Computed values

| Compound | System | Functional | Remark | 0 K thermochemical threshold energy [eV] |
|---|---|---|---|---|
| Zn(NC₄H₈)⁻ + Cl dissociation channel of electron attachment to an isolated ZnCl(NC₄H₈) molecule | ligand: pyrrolidino | CCSD(T)//ωB97X-D3(BJ) | not checked against measurements | 3.20 |
| gas-phase dissociative electron attachment e⁻ + P(OEt)3 → P(OEt)2 + OEt⁻ | - | CCSD(T)//ωB97X-D3(BJ) | not checked against measurements | 2.37 |
| gas-phase dissociative electron attachment e⁻ + AsMe2(NiPr2) → AsMe2 + NiPr2⁻ | - | r²SCAN-D4//ωB97X-D3(BJ) | not checked against measurements | 1.41 |
| gas-phase dissociative electron attachment e⁻ + SnMe3(OSiH3) → SnMe2(OSiH3)⁻ + CH3 | - | CCSD(T)//ωB97X-D3(BJ) | not checked against measurements | 0.73 |
| the gas-phase dissociative electron attachment e⁻ + HfCl4(OH2) → HfCl3(OH2) + Cl⁻ | - | CCSD(T)//ωB97X-D3(BJ) | not checked against measurements | 1.60 |
| gas-phase ion-pair formation e⁻ + SnF(hmds) → Sn(hmds)⁺ + F⁻ + e⁻ | hmds: bis(trimethylsilyl)amido | r²SCAN-D4//ωB97X-D3(BJ) | not checked against measurements | 7.74 |
| gas-phase dissociative ionization e⁻ + Zr(NMe2)3(OSiH3) → Zr(NMe2)3 + SiH3O⁺ (rearranged) + 2 e⁻ | - | B2GP-PLYP-D3(BJ)//ωB97X-D3(BJ) | not checked against measurements | 12.12 |
| gas-phase dissociative ionization e⁻ + Cr(C2Me2)(CO)4 → Cr(CO)4⁺ + MeC≡CMe + 2 e⁻ | C2Me2: 2-butyne | PBE0-D3(BJ)//ωB97X-D3(BJ) | not checked against measurements; a ground state's spin is unsure | 9.02 |
| gas-phase dissociative electron attachment e⁻ + Te(OiPr)2 → Te(OiPr) + OiPr⁻ | - | r²SCAN-D4//ωB97X-D3(BJ) | not checked against measurements | 0.61 |
| gas-phase dissociative electron attachment e⁻ + Ti(NHtBu)(OMe)3 → Ti(OMe)3 + NHtBu⁻ | - | PBE0-D3(BJ)//ωB97X-D3(BJ) | not checked against measurements | 2.56 |
| gas-phase dissociative ionization e⁻ + HfF3(NMe2) → HfF3 + NMe2⁺ (rearranged) + 2 e⁻ | - | B2GP-PLYP-D3(BJ)//ωB97X-D3(BJ) | not checked against measurements | 9.93 |
| the gas-phase dissociative ionization e⁻ + Zr(SiH3)(NMe2)3 → Zr(SiH3)(NMe2)2⁺ + NMe2 + 2 e⁻ | - | r²SCAN-D4//ωB97X-D3(BJ) | not checked against measurements | 9.56 |
| gas-phase dissociative ionization e⁻ + Te(NHMe)(NEtMe) → Te(NEtMe)⁺ + NHMe + 2 e⁻ | - | B2GP-PLYP-D3(BJ)//ωB97X-D3(BJ) | not checked against measurements; a ground state's spin is unsure | 9.26 |
| gas-phase dissociative ionization e⁻ + LaCl3(NMe3) → LaCl3 + NMe3⁺ + 2 e⁻ | - | ωB97M-V//ωB97X-D3(BJ) | not checked against measurements | 9.22 |
| the gas-phase ion-pair formation e⁻ + SiCl3(hfac) → SiCl2(hfac)⁺ + Cl⁻ + e⁻ | hfac: hexafluoroacetylacetonato | r²SCAN-D4//ωB97X-D3(BJ) | not checked against measurements | 6.44 |
| the gas-phase dissociative electron attachment e⁻ + MoMeCl5 → MoMeCl4 + Cl⁻ | - | CCSD(T)//ωB97X-D3(BJ) | not checked against measurements; some of this molecule's thresholds have a large triples correction | -2.16 |
| gas-phase dissociative electron attachment e⁻ + Hf(SiCl3)(NMe2)3 → Hf(SiCl3)(NMe2)2 + NMe2⁻ | - | ωB97M-V//ωB97X-D3(BJ) | not checked against measurements | 4.07 |
| gas-phase dissociative ionization e⁻ + ZrH(vinyl)3 → ZrH(vinyl)2 + C2H3⁺ + 2 e⁻ | - | ωB97M-V//ωB97X-D3(BJ) | not checked against measurements | 11.90 |
| the gas-phase dissociative electron attachment e⁻ + Ru(CO)2(tBu-dad) → Ru(CO)2 + tBu-dad⁻ | tBu-dad: 1,4-di-tert-butyl-1,4-diazabutadiene | B2GP-PLYP-D3(BJ)//ωB97X-D3(BJ) | not checked against measurements; a ground state's spin is unsure | 2.66 |
| gas-phase dissociative ionization e⁻ + AsH(NEt2)2 → AsH(NEt2) + NEt2⁺ (rearranged) + 2 e⁻ | - | PBE0-D3(BJ)//ωB97X-D3(BJ) | not checked against measurements | 7.26 |
| gas-phase dissociative ionization e⁻ + AsCl2(NEt2) → AsCl2 + NEt2⁺ (rearranged) + 2 e⁻ | - | CCSD(T)//ωB97X-D3(BJ) | not checked against measurements | 7.75 |
| gas-phase dissociative electron attachment e⁻ + Te(NH2)(NHtBu) → Te(NHtBu) + NH2⁻ | - | PBE0-D3(BJ)//ωB97X-D3(BJ) | not checked against measurements | 1.64 |
| gas-phase dissociative ionization e⁻ + CrO2(OH)(OtBu) → CrO2(OtBu)⁺ + OH + 2 e⁻ | - | PBE0-D3(BJ)//ωB97X-D3(BJ) | not checked against measurements | 12.78 |
| gas-phase ion-pair formation e⁻ + PMe2(OiPr) → PMe2⁻ + OiPr⁺ (rearranged) + e⁻ | - | ωB97M-V//ωB97X-D3(BJ) | not checked against measurements | 8.66 |